Computed values

Nb2Ru4CuAl3 (Amm2), +0.8% biaxial strain parallel to (010); LDA; DOS within ~0.2 eV of EF: 0.511 states/eV per atom; energy difference ΔE with respect to the unstrained lattice: 1.879 meV per atom; average in-plane stress (tensile positive): 2.658 GPa
SiSn (Fm-3m); r2SCAN; volume per atom: 22.2 Å^3/atom
Y2MnCoO6 (P-6m2); PBE (remark: not the ground state); DOS within ~0.2 eV of EF: 0.431 states/eV per atom; spin polarization near the Fermi level: -68.74 %; largest local magnetic moment (spin contribution): 3.600 Bohr magnetons
InGa2AlO6 (Cm), +1.5% biaxial strain parallel to (100); PBE0@PBE; computed band-gap energy: 4.40 eV
PdNiGeSi (Pmc21), -1% biaxial strain parallel to (001); LDA; DOS within ~0.2 eV of EF: 0.288 states/eV per atom
Ga2TeSe (R3m), uniaxial strain ε = +2.25% along [1-100]; PET-OMat-S+D3(BJ) (machine-learned potential); volume per atom: 27.4 Å^3/atom
AuBe5-type ZrNi5, +2.4% biaxial strain parallel to (111); PBE; net magnetic moment μ: 0.11 μ_B/atom
WMoO6 (P4cc), -1.6% biaxial strain parallel to (001); HSE06@PBE; computed minimum direct energy gap: 2.589 eV